Formula; Space group; System; Functional; Remark; γ_surf [J/m2]
AlTi2Nb26S48; P-31m; (0001) surface; r2SCAN; -; 0.59
tetragonal CaSmNi2Ga2(001) surface; P4mm; -; r2SCAN; -; 0.56
monoclinic Na3InGa2O6(131) surface; C2/m; -; r²SCAN+rVV10; -; 0.89
cubic Li2PtAl(110) surface; F-43m; -; r2SCAN; -; 1.11
orthorhombic OsGa2(111) surface; Fddd; -; r²SCAN+rVV10; -; 2.05
MnFeRh2; Fm-3m; (100) surface; r2SCAN; -; 2.40
orthorhombic Sc3InO2(012) surface; Pmmn; -; r2SCAN; -; 1.21
chalcopyrite copper gallium sulfide(101) surface; I-42d; -; r²SCAN+rVV10; -; 0.75
trigonal BiRu2O6(10-11) surface; P-31m; -; r²SCAN+rVV10; -; 1.02
cubic PaRu2In(331) surface; Fm-3m; -; r²SCAN+rVV10; -; 1.53
hexagonal Sc2Fe3Al(11-22) surface; P63/mmc; -; r2SCAN; -; 1.86
Ni3Al2Si3; R3m; (10-14) surface, no spin; r2SCAN; -; 1.45
monoclinic Ta2O5 (tantala); C2/c; (101) slab; r2SCAN; -; 0.87
trigonal Cr9Si2O15(CH3)2(BO3); P-3; (0001) slab; r²SCAN+U+rVV10; -; 0.18
SmCuPb; P63mc; (0001) surface; r2SCAN; -; 1.31
orthorhombic Mg2MnN2(011) surface; Ibam; -; r²SCAN+rVV10; may be polar; 1.80
hexagonal Rh3SnGe2(20-21) surface; P6/mmm; -; LDA; -; 1.60
cubic Ca3MgS4(310) surface; Pm-3m; -; r²SCAN+rVV10; -; 0.78
tetragonal In9AlSb2As8(100) surface; P-4; -; r²SCAN+rVV10; -; 0.77
rhombohedral Nd5NSe4(10-17) surface; R-3m; -; r2SCAN; perhaps lowered by a distortion; 0.60
monoclinic Mg6RhSn10SbO30(010) surface; Cm; -; r2SCAN; -; 1.01
monoclinic SrLaO2(O2); Cm; (201) slab; r2SCAN; -; 0.62
tetragonal HfNb3S2(001) surface; P4mm; -; r²SCAN+rVV10; -; 0.35
cubic Mo3Ir(321) surface; Pm-3n; -; PBEsol; -; 3.19
monoclinic Au2Mo4S9(001) surface; P21; -; r²SCAN+rVV10; -; 0.19
tetragonal La2O2Te (lanthanum oxytelluride); I4/mmm; (001) slab; r²SCAN+rVV10; may be polar; 1.78
monoclinic PdSn7Si16O48(100) surface; P2; -; r2SCAN; may be polar; 1.41
tetragonal ZrPtAu(100) surface; P-4m2; -; r2SCAN; -; 1.46
monoclinic CaScHf3N5(100) surface; C2/m; -; PBEsol; -; 1.06
monoclinic In3BiTe(102) surface; P21/m; -; r²SCAN+rVV10; -; 0.39
Pb4HfTi3O12; R3m; (11-20) surface; r2SCAN; -; 1.59
ZnH(OH); P3m1; (01-11) surface; r²SCAN+rVV10; -; 0.48